Simulation summary

(100)-oriented BaO₃Si surface (No. 14)
functional: G0W0@r2SCAN, with the vacuum from r2SCAN
remark: about 1.4 eV less on a face of like energy
G0W0 electron affinity of the most stable surface: 0.63 eV
G0W0 ionization potential of the most stable surface: 8.27 eV

(101̄)-oriented Al₃N₄Sc surface (No. 8)
functional: G0W0@r2SCAN, with the vacuum from r2SCAN
remark: from the mean of two faces 1.8 eV apart
G0W0 electron affinity of the most stable surface: 1.09 eV
G0W0 ionization potential of the most stable surface: 6.52 eV

ZrSnO4 (Cmmm), (100) surface
functional: G0W0@r2SCAN, with the vacuum from r2SCAN
G0W0 electron affinity of the most stable surface: 4.52 eV
G0W0 ionization potential of the most stable surface: 8.88 eV

(100)-oriented InLaO₄Sr surface (No. 29)
functional: G0W0@r2SCAN, with the vacuum from r2SCAN
remark: about 1.4 eV more on a face of like energy
G0W0 electron affinity of the most stable surface: 0.60 eV
G0W0 ionization potential of the most stable surface: 5.41 eV

(100)-oriented GeO₄Ti surface (No. 65)
functional: G0W0@r2SCAN, with the vacuum from r2SCAN
G0W0 electron affinity of the most stable surface: 5.52 eV
G0W0 ionization potential of the most stable surface: 8.71 eV

(001)-oriented O₅Y₂Zr surface (No. 62)
functional: G0W0@r2SCAN, with the vacuum from r2SCAN
G0W0 electron affinity of the most stable surface: 2.50 eV
G0W0 ionization potential of the most stable surface: 7.71 eV

(110)-oriented MoO₆Sc₂ surface (No. 136)
functional: band alignment in G0W0 (on r2SCAN's bands)
G0W0 electron affinity of the most stable surface: 4.76 eV

(110)-oriented CaO₆Si₂Zn clinopyroxene surface
functional: G0W0@r2SCAN, with the vacuum from r2SCAN
remark: about 0.6 eV more on a face of like energy
G0W0 electron affinity of the most stable surface: 2.10 eV
G0W0 ionization potential of the most stable surface: 9.45 eV

thortveitite-type Ca2As2O7 (C2/m), (110) surface
functional: G0W0@r2SCAN, with the vacuum from r2SCAN
G0W0 electron affinity of the most stable surface: 1.60 eV
G0W0 ionization potential of the most stable surface: 8.58 eV

YAB (YAl3(BO3)4) (R32), (10-11) surface
functional: G0W0@r2SCAN, with the vacuum from r2SCAN
remark: from the mean of two faces 0.3 eV apart
G0W0 electron affinity of the most stable surface: 0.90 eV
G0W0 ionization potential of the most stable surface: 9.80 eV

Sn2Si2O7 (P-1), (010) surface
functional: G0W0@r2SCAN, with the vacuum from r2SCAN
G0W0 electron affinity of the most stable surface: 2.67 eV
G0W0 ionization potential of the most stable surface: 7.78 eV

(010)-oriented Al₂GeMgN₄ surface (No. 31)
functional: G0W0@r2SCAN, with the vacuum from r2SCAN
remark: about 0.4 eV less on a face of like energy
G0W0 electron affinity of the most stable surface: 1.61 eV
G0W0 ionization potential of the most stable surface: 7.09 eV

(010)-oriented AsO₅V surface (No. 14)
functional: G0W0@r2SCAN, with the vacuum from r2SCAN
G0W0 electron affinity of the most stable surface: 5.25 eV
G0W0 ionization potential of the most stable surface: 9.63 eV

(001)-oriented CaFe2O4-type BaLa₂O₄ surface
functional: G0W0@r2SCAN, with the vacuum from r2SCAN
G0W0 electron affinity of the most stable surface: 0.82 eV
G0W0 ionization potential of the most stable surface: 5.84 eV